- PdIBr4 (#2): r²SCAN+rVV10 electron effective mass m* 1.70 mₑ
- BaHI (#129): r²SCAN+rVV10 electron effective mass m* 0.48 mₑ
- RbGaCl4 (#62): r²SCAN+rVV10 electron effective mass m* 0.60 mₑ
- C15H17Cl2NO2 (#2): r²SCAN+rVV10 electron effective mass m* 31.00 mₑ
- BaP2TeO8 (#12): r2SCAN meta-GGA electron effective mass m* 2.00 mₑ
- C20H10Br2N2 (#15): r²SCAN+rVV10 electron effective mass m* 3.30 mₑ
- Ba3GaSb3 (#62): r²SCAN+rVV10 electron effective mass m* 0.60 mₑ
- Sc4C3 (#220): r2SCAN meta-GGA electron effective mass m* 0.38 mₑ